| compound | symmetry | case | functional | remark | result | experimental value |
|---|---|---|---|---|---|---|
| CaMgCu | P4/nmm, tetragonal | - | optB86b-vdW | - | DOS within ~0.4 eV of EF 0.590 states/eV per atom | - |
| Pu3Al | P4mm, tetragonal | substitutional In on the Al site (InAl), 1 of 8 replaced | r2SCAN | - | DOS within ~0.4 eV of EF 1.524 states/eV per atom; spin polarization P close to the Fermi level 0.60 %; net spin magnetization integrated over the cell 0.306 Bohr magnetons; largest on-site spin moment 4.610 Bohr magnetons | - |
| SrZnGa2(001) slab | Cmcm, orthorhombic | 13.4 Å thin film | rev-vdW-DF2 | doubtful: it includes the strain energy of another functional's geometry | E_surf 0.55 J m-2 | - |
| CaIn2O4 | Cmcm | neutral O vacancy (next to 2 Ca and 3 In), 28-atom cell | HSE06 | doubtful | computed maximum gap around the Fermi energy 1.525 eV | undoped CaIn2O4 (Pnma): band gap 3.2 eV (powder, approximate, RuO2-loaded photocatalyst) |
| AgGa2AsSe2(100) slab | I-4m2, tetragonal | 8.0 Å thin film | HSE06 | - | computed electronic band gap 0.41 eV | - |
| Au4In7Bi | P-43m, cubic | substitutional Sn on the Bi site (SnBi), 1 of 4 replaced | r2SCAN | - | unit-cell parameter a 6.630 angstrom; average nearest-neighbor distance at the 10-coordinate dopant site 3.123 angstrom; change in cell volume per atom -0.749 % | - |
| VMn2Co(110) slab | Fm-3m, cubic | 6.0 Å thin film | MS-PBEl | doubtful | DOS within ~0.2 eV of EF 0.472 states/eV per atom; spin polarization P close to the Fermi level -35.79 %; largest on-site spin moment 3.436 Bohr magnetons | - |
| Sr9LaPd4In2 | P1, triclinic | intermediate defect pair | r2SCAN | - | DOS within ~0.4 eV of EF 0.592 states/eV per atom; defect–defect interaction energy (negative if attractive) 0.040 eV | - |
| MgHf2C | R3m | (11-20) surface, 6.5 Å film | r2SCAN | - | E_surf 2.04 J m-2 | - |
| BaGeAs2O8 | C2/m, monoclinic | neutral Ge-on-As antisite (GeAs), 36 atoms/cell | PBEsol | - | computed maximum gap around the Fermi energy 2.918 eV; computed electronic gap between occupied and empty levels 0.022 eV | - |
| Y2Pt6Si(0001) slab | R-3m, rhombohedral | 17.3 Å thin film | r²SCAN+SOC | - | DOS within ~0.2 eV of EF 0.289 states/eV per atom | - |
| Cu4ICl3 | P-43m | - | HSE06 | doubtful: the pseudopotential, basis or grid may have caused an error | computed electronic band gap 1.61 eV | - |